{"formula": "monoclinic ordered Lu2Si1.5Ge0.5O7", "sg": "Pm, no. 6", "xc": "GGA-PBEsol", "static permittivity": 10.3}
{"formula": "orthorhombic ordered Ca2Al0.5Ga1.5O5", "sg": "Fmm2, no. 42", "xc": "GGA-PBEsol", "static permittivity": 12.6}
{"formula": "hexagonal SrHOI", "sg": "P6_3mc, no. 186", "case": "under an applied pressure of 1.5 GPa", "xc": "GGA-PBEsol", "static permittivity": 7.2}
{"formula": "trigonal LaZrPO6", "sg": "P312, no. 149", "xc": "GGA-PBEsol", "static permittivity": 23.4}
{"formula": "NaIH6", "sg": "R-3m", "xc": "GGA-PBEsol", "static permittivity": 11.7}
{"formula": "monoclinic Rb2CaPbO4", "sg": "P2/m, no. 10", "xc": "GGA-PBEsol", "remark": "doubtful", "static permittivity": 14.2}
{"formula": "tetragonal ordered Ba0.8Sr0.2O", "sg": "I4/m, no. 87", "case": "+1.12% shear deformation between [110] and [001]", "xc": "r2SCAN meta-GGA", "static permittivity": 51.3}
{"formula": "trigonal RbScZnBr6", "sg": "P312, no. 149", "xc": "GGA-PBEsol", "static permittivity": 8.6}
{"formula": "rhombohedral Be3CdS2Se2", "sg": "R3m, no. 160", "case": "constrained to the Be3ZnS2Se2 lattice", "xc": "GGA-PBEsol", "static permittivity": 9.0}
{"formula": "rhombohedral ordered TiPtGe0.5Si0.5", "sg": "R3m, no. 160", "xc": "GGA-PBEsol", "remark": "doubtful", "static permittivity": 23.5}
{"formula": "trigonal BaMgO2", "sg": "P3_121, no. 152", "xc": "r2SCAN meta-GGA", "static permittivity": 12.2}
{"formula": "Be2Al2Si2P5N", "sg": "P1", "case": "-3.6% uniaxial strain along [100], other dimensions held", "xc": "GGA-PBEsol", "remark": "doubtful", "static permittivity": 13.0}